rhombohedral CaMgAu2 (space group No. 166)
functional: r2SCAN
ΔHf: -0.70 eV atom⁻¹

TaW3S7Te (space group P3m1)
functional: r2SCAN+D3(BJ)
cell parameter a: 3.247 Å
unit-cell parameter c: 25.14 Å

zinc aluminate spinel, silver substituting for aluminum, 1 in 8
functional: PBEsol+SOC
remark: doubtful: the moment doesn't fit the electron count, so bands are partly filled on this k-mesh
net magnetic moment of the simulation cell (spin only): 1.596 Bohr magnetons
maximum local spin moment: 0.570 Bohr magnetons
maximum absolute local orbital moment: 0.079 Bohr magnetons

3R-copper aluminum oxide, platinum substituting for aluminum, 1 in 16
functional: PBEsol
net magnetic moment of the simulation cell (spin only): 1 Bohr magnetons
maximum local spin moment: 0.510 Bohr magnetons